Computed values

Al adatom on free-standing tetravacancy graphene (missing one C and its 3 nearest neighbours), at its most stable site; r2SCAN+rVV10; atom–sheet distance, measured from the sheet's mid-plane: 0.10 Å; Al Bader charge: 2.20 e; Hirshfeld moment on Al: 0.03 μB; total magnetisation: 3 μB; shortest aluminum–carbon distance: 1.85 Å
gaseous NbF5(OH2)⁺, doublet, rearranged, cation of: aquapentafluoroniobium; ωB97X-D3(BJ); zero-point vibrational energy: 0.855 eV
tetragonal polymorph of HfO2 (P42/nmc) with cerium replacing 9.38% of the host cations, 0 GPa, Hf29Ce3O64 quasirandom supercell, single configuration; GGA-PBEsol; minimum pseudocubic lattice parameter: 5.078 Å; pseudocubic lattice parameter b_pc, with a_pc ≤ b_pc ≤ c_pc: 5.087 Å; largest pseudocubic lattice parameter: 5.181 Å
gas-phase dissociative electron attachment e⁻ + ZrCpBr3 → ZrBr3⁻ + Cp; ωB97M-V//ωB97X-D3(BJ) (remark: not checked against measurements; a ground state's spin is unsure); 0 K thermochemical limit for the reaction: 2.70 eV
clean silicon (001) 2×1 surface under an equibiaxial in-plane strain of +3.0%, reaction SiHCl3(g) → SiHCl2* + Cl* (dissociative adsorption; the two halves go to the two atoms of one dimer) at whichever two nearby dimer atoms give the lowest path (bare Si and bare Si), 2.51 nm² supercell; transition-state theory on HSE06-D3(BJ)//r2SCAN+rVV10 (remark: r2SCAN+rVV10 missed its lab check on barriers; a barrierless path may exist); log10 of the surface reaction rate constant in s⁻¹, starting from the adsorbed state, at 800 °C: 11.5; log10 of the surface reaction rate constant in s⁻¹, starting from the adsorbed state, at 1000 °C: 11.6
amorphous SiO2 with 4.1 OH per nm², C atom (in a molecule with no bond to the surface; bonded to H and 2 C; one of 5 alike) of intact adsorbed aniline, coverage 0.69 per nm²; HSE06 ΔSCF on r2SCAN+rVV10 geometries (remark: its lab check passed, but had no case like this; one small patch, and a learned potential made the glass; the surface is metastable, as it has a lower form); C 1s XPS binding energy referred to the vacuum level of the surface before adsorption and calibrated to a single measured peak: 290.04 eV
H-saturated Si0.5Ge0.5(100)-(2×1) with one H per dimerized surface atom, band of the rock of CH3 bonded to Si (mixed with the antisymmetric Si-C stretch of CH3 bonded to Si; the 2nd highest in wavenumber of 3 such; 2 modes per cell) at the reacting site after the step Si-H* + SiMe3(NMe2) → Si-SiMe3* + HNMe2, 1.2 nm² surface cell; GGA-PBEsol (remark: one random arrangement of the alloy; the product may have lower forms); intensity-weighted harmonic frequency ΣI_iω_i/ΣI_i: 723 cm^-1
the third transition state in the aqueous cleavage of the Si-Ge bond of SiH(GeH3)2-GeH3 (a cluster model of SiGe) by OH⁻, 3 further explicit waters, etchant at 1 mol/L, associative path; at this point: H transfer; B3LYP-D4/C-PCM; interatomic distance r(Si-Ge) for the bond to the departing group: 4.097 Å; modulus of the imaginary frequency ω_i: 1350 cm^-1